VWN$_{2}$ [Pmm2], at 5 GPa by GGA-PBEsol -> lattice constant a 2.736 Å, lattice constant b 2.788 Å, lattice constant c 4.803 Å, density 11.92 g/cm³, mean distance to the nearest neighbour 2.097 Å, shortest distance from W to its first shell of neighbours 2.114 Å
TaTiN2 [P4/mmm] by WC (remark: doubtful) -> density of states within about 0.2 eV of the Fermi level 0.405 states/eV per atom
LaBiAl$_{2}$O$_{6}$ [R32], +2% biaxial strain in the (0001) plane by GGA-PBEsol -> volume 11.1 Å³/atom
Co2PtGe [Fm-3m] by GGA-PBEsol -> energy of formation -0.04 eV/atom
CsPbCl2Br [P4/mmm], -3% uniaxial strain along [100] by SevenNet-l3i5 (machine-learned potential) -> energy relative to the unstrained cell 5.277 meV/atom, uniaxial stress, positive in tension -1.489 GPa
MoO$_{2}$ [I4/m] by GGA-PBE -> net moment 0.67 μB/atom
YInN$_{2}$ [P-3m1], on the lattice of YScN2 by GGA-PBEsol -> mean distance to the nearest neighbour 2.330 Å, mean distance from the In site to its 6 nearest neighbours 2.314 Å
SiGe$_{7}$ [P-43m], +2% biaxial strain in the (110) plane, other dimensions held by HSE06 hybrid DFT (remark: doubtful: the step to a band edge, which was taken from another method's bands, may not hold here) -> calculated smallest direct gap 0.452 eV
Nb$_{3}$CN$_{2}$ [C2/m], -1.5% biaxial strain in the (001) plane by PET-OMAD-S (machine-learned potential) -> energy relative to the unstrained cell 7.888 meV/atom, mean in-plane stress, positive in tension -7.961 GPa
YIn$_{4}$N$_{5}$ [I4/m], +1.5% biaxial strain in the (001) plane, other dimensions held by GGA-PBEsol -> mean electron mass 0.09 m_e
TiSn2S5Se [P3m1] by PBE+D3(BJ) -> shear modulus (Hill average) 24.97 GPa, Young's modulus (Hill average) 61.65 GPa, elastic constant C11 129.3 GPa, elastic constant C12 32.04 GPa, elastic constant C13 14.00 GPa, elastic constant C33 37.14 GPa
La$_{2}$FeSiO$_{6}$ [P4/mmm] by SCAN -> net moment 0.32 μB/atom